Calculated properties

* CdMg7O8 in P3m1: r2SCAN εs 6.2